{"compound": "FeNaSe2O8", "space_group": "C2/m, no. 12", "system": "Cl_{O} (site 3 of 3), 1/24 substitution", "method": "LDA", "net spin magnetisation per cell [μ_B]": 14, "largest local magnetic moment (spin contribution) [μ_B]": 3.837}
{"compound": "rubidium zinc germanide (Rb2ZnGe)", "space_group": "Cmcm, no. 63", "system": "Li_{i} (q = 0), supercell size: 32 atoms", "method": "WC", "remark": "doubtful: the moment doesn't fit the electron count, so bands are partly filled on this k-mesh", "net spin magnetisation per cell [μ_B]": 0.586, "largest local magnetic moment (spin contribution) [μ_B]": 0.061}
{"compound": "stannite CdCu2SiTe4", "space_group": "I-42m, no. 121", "system": "Ru_{Cd}, 1/4 substitution", "method": "r²SCAN", "remark": "doubtful: the moment doesn't fit the electron count, so bands are partly filled on this k-mesh", "net spin magnetisation per cell [μ_B]": 0.815, "largest local magnetic moment (spin contribution) [μ_B]": 0.565}
{"compound": "InBiO4", "space_group": "P2/c", "system": "N substituting for O (next to 2 Bi and 1 In), 1 in 16", "method": "TASK", "net spin magnetisation per cell [μ_B]": 1, "largest local magnetic moment (spin contribution) [μ_B]": 0.779}
{"compound": "ordered Ga0.5Al0.5Te0.5S0.5", "space_group": "P3m1, no. 156", "system": "Sb_{Te}, 1/9 substitution", "method": "LDA", "remark": "doubtful", "net spin magnetisation per cell [μ_B]": 0.292, "largest local magnetic moment (spin contribution) [μ_B]": 0.074}
{"compound": "VLi2GeO5", "space_group": "P4/nmm, no. 129", "system": "Mg_{Li}, doped with 25% magnesium", "method": "r2SCAN+D3(BJ)", "net spin magnetisation per cell [μ_B]": 3, "largest local magnetic moment (spin contribution) [μ_B]": 1.168}
{"compound": "ordered Sr0.5Ca0.5HfO3", "space_group": "Imm2, no. 44", "system": "In_{Hf}, 1/6 substitution", "method": "GGA-PBEsol", "net spin magnetisation per cell [μ_B]": 0.952, "largest local magnetic moment (spin contribution) [μ_B]": 0.127}
{"compound": "BaSiO3", "space_group": "P212121", "system": "Ga substituting for Si, 1 in 8", "method": "r2SCAN+rVV10", "net spin magnetisation per cell [μ_B]": 1, "largest local magnetic moment (spin contribution) [μ_B]": 0.583}
{"compound": "CuGaW2O8", "space_group": "C2/c", "system": "neutral Cu vacancy, 48-atom cell", "method": "r2SCAN+D3(BJ)", "net spin magnetisation per cell [μ_B]": 1, "largest local magnetic moment (spin contribution) [μ_B]": 0.321}
{"compound": "copper molybdenum oxide (Cu3Mo2O9)", "space_group": "P-1, no. 2", "system": "Se_{Cu} (site 1 of 3), 1/6 substitution", "method": "vdW-DF", "net spin magnetisation per cell [μ_B]": 1.002, "largest local magnetic moment (spin contribution) [μ_B]": 0.324}
{"compound": "rubidium sodium manganese hydride (Rb2NaMnH6)", "space_group": "P-3m1, no. 164", "system": "V_{Rb} (q = 0), supercell size: 60 atoms", "method": "r2SCAN+rVV10", "net spin magnetisation per cell [μ_B]": 13}
{"compound": "scandium sulfide (Sc2S3)", "space_group": "Fddd, no. 70", "system": "Pd_{Sc} (site 1 of 2), 1/16 substitution", "method": "GGA-PBEsol", "net spin magnetisation per cell [μ_B]": 1, "largest local magnetic moment (spin contribution) [μ_B]": 0.367}
{"compound": "ordered AgAlS1.5Se0.5", "space_group": "C2, no. 5", "system": "Sb_{S} (site 1 of 2), 1/12 substitution", "method": "r²SCAN", "net spin magnetisation per cell [μ_B]": 1, "largest local magnetic moment (spin contribution) [μ_B]": 0.260}
{"compound": "yttrium nickel antimonide (Y6NiSb2)", "space_group": "P-62m, no. 189", "system": "Ta_{Y} (11-fold site), 1/18 substitution", "method": "HSE", "remark": "doubtful", "net spin magnetisation per cell [μ_B]": 8.448}
{"compound": "chalcopyrite AgInS2", "space_group": "I-42d", "system": "Bi substituting for S, 1 in 16", "method": "r²SCAN", "net spin magnetisation per cell [μ_B]": 1, "largest local magnetic moment (spin contribution) [μ_B]": 0.314}
{"compound": "Tl2SeBr6", "space_group": "I4/m, no. 87", "system": "Se_{Br} (q = 0) (site 1 of 2), supercell size: 36 atoms", "method": "r2SCAN+rVV10", "net spin magnetisation per cell [μ_B]": 1, "largest local magnetic moment (spin contribution) [μ_B]": 0.442}
{"compound": "M-type TaYO4", "system": "Pd_{Ta}, 1/4 substitution", "method": "HLE16", "net spin magnetisation per cell [μ_B]": 1, "largest local magnetic moment (spin contribution) [μ_B]": 0.277}
{"compound": "scandium indium gallium nitride (Sc2In3GaN6)", "space_group": "Pm, no. 6", "system": "V_{Sc} (q = 0) (site 1 of 2), supercell size: 24 atoms", "method": "r2SCAN+D3(BJ)-ATM", "net spin magnetisation per cell [μ_B]": 3, "largest local magnetic moment (spin contribution) [μ_B]": 0.521}
{"compound": "Ga4AlAsSb4", "space_group": "Imm2", "system": "neutral Al-on-Sb antisite (site 1 of 4), 30-atom cell", "method": "r²SCAN", "remark": "doubtful: the moment doesn't fit the electron count, so bands are partly filled on this k-mesh", "net spin magnetisation per cell [μ_B]": 0.630, "largest local magnetic moment (spin contribution) [μ_B]": 0.088}
{"compound": "magnesium vanadium oxide (MgVO3)", "space_group": "Cmcm, no. 63", "system": "Nb_{V}, 1/8 substitution", "method": "r2SCAN+rVV10", "net spin magnetisation per cell [μ_B]": 8, "largest local magnetic moment (spin contribution) [μ_B]": 0.845}
{"compound": "wurtz-stannite MnCu2SiSe4", "system": "Co_{Cu}, 1/8 substitution", "method": "GGA-PBEsol", "net spin magnetisation per cell [μ_B]": 22, "largest local magnetic moment (spin contribution) [μ_B]": 4.146}
{"compound": "B8PAs6Sb", "space_group": "Cm, no. 8", "system": "V_{As} (q = 0) (site 4 of 6), supercell size: 32 atoms", "method": "GGA-PBEsol", "net spin magnetisation per cell [μ_B]": 1, "largest local magnetic moment (spin contribution) [μ_B]": 0.162}
{"compound": "ordered Sc0.4In0.4Ga0.2N", "space_group": "R-3m, no. 166", "system": "V_{Sc} (q = 0), supercell size: 30 atoms", "method": "r2SCAN+rVV10", "remark": "doubtful: the moment doesn't fit the electron count, so bands are partly filled on this k-mesh", "net spin magnetisation per cell [μ_B]": 2.532, "largest local magnetic moment (spin contribution) [μ_B]": 0.349}
{"compound": "ordered MnClBr0.5I0.5", "space_group": "Cm, no. 8", "system": "V_{I} (q = 0), supercell size: 24 atoms", "method": "HSE", "net spin magnetisation per cell [μ_B]": 1, "largest local magnetic moment (spin contribution) [μ_B]": 4.629}
{"compound": "KNa2AsS4", "space_group": "I-42m", "system": "neutral As vacancy, 32-atom cell", "method": "r2SCAN+D3(BJ)-ATM", "net spin magnetisation per cell [μ_B]": 1, "largest local magnetic moment (spin contribution) [μ_B]": 0.144}
{"compound": "W3Mg6O14N", "space_group": "P1, no. 1", "system": "dopants far apart", "method": "optB86b-vdW", "net spin magnetisation per cell [μ_B]": 2, "largest local magnetic moment (spin contribution) [μ_B]": 0.507}
{"compound": "gamma-Li3PS4", "system": "Sb_{S} (site 1 of 3), 1/16 substitution", "method": "r2SCAN+rVV10", "net spin magnetisation per cell [μ_B]": 1, "largest local magnetic moment (spin contribution) [μ_B]": 0.337}
{"compound": "ZnY6GeN8", "space_group": "P-42m, no. 111", "system": "V_{N} (q = 0) (next to 3 Y and 1 Zn), supercell size: 32 atoms", "method": "GGA-PBEsol", "remark": "doubtful", "net spin magnetisation per cell [μ_B]": 0.406, "largest local magnetic moment (spin contribution) [μ_B]": 0.013}
{"compound": "bismuth nitride (BiN9)", "space_group": "P-1, no. 2", "system": "V_{N} (q = 0) (site 9 of 9), supercell size: 40 atoms", "method": "optB88-vdW", "net spin magnetisation per cell [μ_B]": 1, "largest local magnetic moment (spin contribution) [μ_B]": 0.342}
{"compound": "Rb2TeN2", "space_group": "C2/c, no. 15", "system": "Si_{N}, 1/12 substitution", "method": "r²SCAN", "remark": "doubtful: the cell isn't fully relaxed", "net spin magnetisation per cell [μ_B]": 1, "largest local magnetic moment (spin contribution) [μ_B]": 0.218}
{"compound": "Ba4Ta2O9", "space_group": "P63/m", "system": "Lu substituting for Ba (site 3 of 3), 1 in 8", "method": "GGA-PBEsol", "net spin magnetisation per cell [μ_B]": 1, "largest local magnetic moment (spin contribution) [μ_B]": 0.203}
{"compound": "magnesium cadmium telluride (MgCd5Te6)", "space_group": "R3, no. 146", "system": "Mn_{Cd} (site 1 of 3), 1/10 substitution", "method": "GGA-PBEsol", "net spin magnetisation per cell [μ_B]": 5, "largest local magnetic moment (spin contribution) [μ_B]": 4.284}